Computed values

Q: What does DFT-r2SCAN give for the Hf–vacancy complex (Hf_Ge–v_Ge) in α-quartz GeO2 (charge-state-specific ground-state geometry) (remark: depends on the cell's size; not checked against measurements)?
A: The pressure coefficient of the (0/-1) transition level relative to the valence band maximum is 115 meV/GPa and the pressure coefficient of EC − ε(0/-1) is -74 meV/GPa.

Q: What does DFT-r2SCAN give for the S–Zr complex (S_O–Zr_Si) in low quartz (O2Si) (charge-state-specific ground-state geometry) (remark: depends on the cell's size; not checked against measurements)?
A: The pressure coefficient of the (+2/+1) transition level relative to the valence band maximum is 41 meV/GPa and the pressure coefficient of EC − ε(+2/+1) is 52 meV/GPa.